Task: estimate the harmonic transition-state theory on rev-vdW-DF2 result for the reaction Ru(CH2CHCHCH2)(PhEt)* + O* → Ru(cyclo[C(CHCH3)CHCHCHCHCH])(CH2CHCHCH2)* + OH* on Ru(0001) precovered with 5.0 O per nm² (1.59 nm² cell, PhEt: ethylbenzene) (remark: this method missed its lab check on clean surfaces' barriers; a pose with a barely broken bond is lower; an adsorbed state may be short-lived; may be too fast, as any rise to the separated fragments isn't counted).
Answer: log10 of the forward rate constant in s⁻¹ (200 °C, per site at unit coverages) 2.9, log10 of the forward rate constant in s⁻¹ (300 °C, per site at unit coverages) 4.6 and log10 of the forward rate constant in s⁻¹ (400 °C, per site at unit coverages) 5.8

Q: What does harmonic transition-state theory on optB88-vdW//rev-vdW-DF2 give for the reaction Ir(hfac)(CO)2* → Ir(CO)2* + hfac* on Ir(211) precovered with 7.7 CO per nm² (1.82 nm² cell, hfac: hexafluoroacetylacetonate) (remark: the same calculation in rev-vdW-DF2 missed its lab check on clean surfaces' barriers; it may split as it lands; only an estimate, as no saddle converged; may be too fast, as any rise to the separated fragments isn't counted)?
A: The log10 of the forward rate constant in s⁻¹ (200 °C) is 9.0, the log10 of the forward rate constant in s⁻¹ (300 °C) is 9.8 and the log10 of the forward rate constant in s⁻¹ (400 °C) is 10.4.

Task: estimate the harmonic transition-state theory on rev-vdW-DF2 result for the reaction MoF6* + Al* → MoF5* + AlF* on Mo(321) precovered with 5.4 Al per nm² (1.11 nm² cell) (remark: this method missed its lab check on clean surfaces' barriers; a lower minimum lies just before the saddle; may be too fast, as any rise to the separated fragments isn't counted; further bonds break past the saddle).
Answer: log10 of the forward rate constant in s⁻¹ (200 °C, per site at unit coverages) 10.8, log10 of the forward rate constant in s⁻¹ (300 °C, per site at unit coverages) 11.2 and log10 of the forward rate constant in s⁻¹ (400 °C, per site at unit coverages) 11.5

Q: What does harmonic transition-state theory on RPBE//rev-vdW-DF2 give for the loss of one H atom from adsorbed CH2OH to the Rh(100) surface, leaving HCHO* and H*?
A: The log10 of the forward rate constant in s⁻¹ (200 °C) is 7.9, the log10 of the forward rate constant in s⁻¹ (300 °C) is 8.8, the log10 of the forward rate constant in s⁻¹ (400 °C) is 9.4 and the log10 of the backward rate constant in s⁻¹ (300 °C, per site at unit coverages) is 5.3.